Computed values

crystal	space group	theory	mean phonon frequency (Sr) [cm-1]	mean phonon frequency (Mo) [cm-1]	mean phonon frequency (Si) [cm-1]	mean phonon frequency (O) [cm-1]
SrMoSiO5	C2/c, No. 15	r²SCAN+U	135	249	574	461